First-principles data

Task: estimate the r²SCAN+D3(BJ)-ATM result for ordered YSe₀.₂₅S₁.₇₅ in P1, #1.
Answer: average electron effective mass 0.43 m0

Task: estimate the r2SCAN result for Al₃As₂P in Cmc2₁, #36 (remark: doubtful).
Answer: average electron effective mass 0.31 m0

Task: estimate the HSE06 result for Cs2AgCoCl6 in P-3m1 (remark: doubtful).
Answer: average electron effective mass 2.37 m0

Task: estimate the r²SCAN+D3(BJ) result for KNaZnSe2 in C2/c.
Answer: average electron effective mass 0.24 m0

Q: What does rSCAN give for SSeTeZn₃ in Imm2, #44?
A: The average electron effective mass is 0.14 m0.

Q: What does LDA (VWN) give for Cl₆PoRb₂ in I4/m, #87?
A: The average electron effective mass is 0.77 m0.

Q: What does HSE06 give for AuBr₅K₂ in I4mm, #107 (remark: doubtful)?
A: The average electron effective mass is 0.59 m0.

Q: What does HSE06 give for Mg4SeTe3 in Amm2?
A: The average electron effective mass is 0.22 m0.

Q: What does r²SCAN+D3(BJ) give for a 2D sheet of MoSe₂Te₂W in Cm, #8 (layer number N = 1)?
A: The average electron effective mass is 0.46 m0.

Task: estimate the PBEsol result for BK₂LiP₂ in C2/m, #12.
Answer: average electron effective mass 0.74 m0

Q: What does rev-vdW-DF2 give for AlCr₂InSe₆ in Cm, #8?
A: The average electron effective mass is 0.77 m0.

Q: What does r²SCAN+D3(BJ)-ATM give for SrInGaO4 in Imma?
A: The average electron effective mass is 0.30 m0.